Calculated properties

1. alpha-quartz SiO$_2$, S$_{\mathrm{O}}$-S$_{\mathrm{O}}$, charge 0, atom: S with 2 Si at 2.08 to 2.09 Å, part of the defect: PBEsol ΔSCF on r²SCAN geometries (remark: such values missed their lab check, which had only other elements) S 2p binding energy minus that of sulfur substituting for oxygen in charge state 0 0.00 eV
2. 2H-MoS$_2$, V$_{\mathrm{S}}$, 2H polytype, at the measured lattice, charge 0, atom: S with 3 Mo at 2.36 Å, 3.2 Å from the defect: PBEsol ΔSCF on r²SCAN geometries (remark: such values missed their lab check, which had only other elements) ΔE$_B$(S 2p) relative to the perfect crystal -0.06 eV
3. baddeleyite-type HfO$_2$, V$_{\mathrm{O}}$-S$_{\mathrm{O}}$, charge 0, on the O site with 3 Hf at 2.04 to 2.14 Å, atom: S with 5 Hf at 2.36 to 3.21 Å and 7 O at 2.68 to 2.96 Å, part of the defect: PBEsol ΔSCF on r²SCAN geometries (remark: such values missed their lab check, which had only other elements) S 2p binding energy minus that of sulfur substituting for oxygen in charge state 0 0.10 eV
4. diamond cubic Si, H$_{\mathrm{i}}$-S$_{\mathrm{Si}}$, charge +1, atom: S with 3 Si at 2.33 Å, part of the defect: PBEsol ΔSCF on r²SCAN geometries (remark: such values missed their lab check, which had only other elements; one k-point can split like atoms by about 0.3 eV; less sure, as charge may have moved towards the hole) S 2p binding energy minus that of sulfur substituting for silicon in charge state 0 0.49 eV
5. 2H-WS$_2$ (P6$_3$/mmc, no. 194), H$_{\mathrm{i}}$, 2H polytype, at the measured lattice, charge -1, atom: S with 3 W at 2.37 to 2.40 Å, 4.4 Å from the defect: r²SCAN ΔSCF (remark: such values missed their lab check, which had only other elements) ΔE$_B$(S 2p) relative to the perfect crystal -0.45 eV, S 2p initial-state CLS vs. defect-free bulk -0.45 eV, ΔE$_B$(S 2p) due to final-state effects (vs. the pristine host) 0.00 eV